Calculated properties

HISS gives a Ge dangling bond (backed by two Si and one Ge) with N in place of the Ge near the interface of SiO2 on relaxed Si0.25Ge0.75(001) (1.4 Å into the Si0.25Ge0.75 from interface 1) (remark: one site in one model; shallow levels aren't counted) a lowest-energy charge state over the entire Si0.25Ge0.75 bandgap of 0.00 e.